According to PBEsol, FeCoB₂ (#26) has a density of states within about 0.2 eV of the Fermi level of 0.579 states/eV per atom, a spin polarisation near the Fermi level of -63.47 % and a largest spin moment on one atom of 1.011 μB.

According to rev-vdW-DF2, the (001) surface of SiGe (Pnma) (6.8 Å film, hydrogen-capped) has an electron affinity of 3.73 eV.

At the PBE level, a Ge(Bi) center in BaMg₂Bi₂ (#164) (substituted fraction x = 1/12) shows a calculated widest gap near the Fermi level of 0.696 eV and a calculated gap between filled and empty levels of 0.000 eV.

At the PBEsol level, the (100) surface of TaRuN (P4/nmm) (6.0 Å film) (remark: doubtful: it includes the strain energy of another functional's geometry) shows a surface energy of 3.11 J/m2.

According to PET-OMAD-S (machine-learned potential), Ge4Si (C2/m) has a volume of 22.1 Å³/atom.

At the PBEsol level, a neutral Mg-on-Zn antisite in Mg3ZnO4 (Pm-3m) (32-atom cell) shows a mean outward shift of the defect site's first shell of neighbours of -0.025 Å and a largest shift of a host atom of 0.025 Å.

According to LDA, a neutral Mo-on-Se antisite in Mo2S3Se (P-6m2) (36-atom cell) (remark: doubtful: the moment doesn't fit the electron count, so bands are partly filled on this k-mesh) has a net spin moment of the cell of 0.911 μB and a largest spin moment on one atom of 0.645 μB.

At the MACE-MPA-0 (machine-learned potential) level, a Bᵢ⁰ center in NiAs-type PtSb (#194) (Sb-rich limit, 32-atom supercell) shows a formation energy of 2.33 eV.

According to LDA, ordered BaSi₁.₇₅Ge₀.₂₅ (#5) has a density of states within about 0.4 eV of the Fermi level of 0.334 states/eV per atom.

At the PBEsol level, RbH₂ZnOI₃ (#9) shows a volume of 28.5 Å³/atom.

At the LDA (VWN) level, r-BN shows a hole mass (harmonic mean over directions) of 0.900 m_e.

At the HSE06 level, a V(Si)⁰ center (site 13 of 15) in ordered Ge₀.₀₆₂₅Si₀.₉₃₇₅ (#156) (48-atom supercell) (remark: doubtful: the moment doesn't fit the electron count, so bands are partly filled on this k-mesh) shows a calculated gap between filled and empty levels of 0.000 eV, a net spin moment of the cell of 0.999 μB and a largest spin moment on one atom of 0.103 μB.

At the LDA level, a Zn(Al) center in ordered Al₀.₂₅In₀.₇₅As (#215) (substituted fraction x = 1/4) (remark: doubtful: it includes the strain energy of another functional's geometry) shows a substitution energy of 1.29 eV.

According to r2SCAN, a V(Ge)⁰ center (next to 2 S and 3 Se) in a sheet of ordered GeS₀.₂₅Se₀.₇₅ (32-atom supercell) has a calculated widest gap near the Fermi level of 1.151 eV and a calculated gap between filled and empty levels of 0.000 eV.

At the LDA level, an ultrathin sheet of CrSbS₃ (#156) (3L) (remark: doubtful) shows a work function of 5.26 eV.

According to PBE, the (110) surface of zinc-blende GaN (F-43m) (8.0 Å film) has a mean distance to the nearest neighbour of 1.922 Å, a distance between the film's outermost nuclei of 6.502 Å and a shortest distance between two atoms of 1.861 Å.

At the PBE level, the (101) surface of CuO (P42/mmc) (5.1 Å film) shows a surface energy of 0.45 J/m2.

At the r2SCAN+rVV10 level, Ta₄NbMoC₆ (#8) (remark: doubtful: it includes the strain energy of another functional's geometry) shows an energy of mixing from Ta2MoC3 and Ta2NbC3 in the C2/m structure of -3.415 meV/atom.

At the PBEsol level, RbSn₄P₃O₁₂ (#219) (remark: doubtful) shows a hole mass (harmonic mean over directions) of 3.542 m_e.

According to MACE-MPA-0 (machine-learned potential), Hf3Zr2SnO2 (C2) (remark: doubtful: the cell and its end members may not have kept one structure) has an energy of mixing from Hf3Zr3O2 and Hf3Sn3O2 in the P321 structure of 25.34 meV/atom.

At the PBEsol level, a V(Mg)⁰ center in MgSiO₃ (#12) (30-atom supercell) shows a mean outward shift of the defect site's first shell of neighbours of 0.014 Å and a largest shift of a host atom of 0.223 Å.

According to vdW-DF-cx, an ultrathin sheet of BiSbSe₂Te (#12) (number of layers: 1) has an electron affinity of 4.75 eV.

At the vdW-DF-C09 level, an ultrathin sheet of Hf₂ZrTiS₈ (#10) (number of layers: 1) (remark: doubtful: it includes the strain energy of another functional's geometry) shows a formation energy of -1.67 eV/atom.

At the PBEsol level, the (112̄0) surface plane of AgCd (#187) (6.0 Å thick film) shows a mean distance to the nearest neighbour of 2.800 Å, a distance between the film's outermost nuclei of 4.535 Å and a shortest distance between two atoms of 2.792 Å.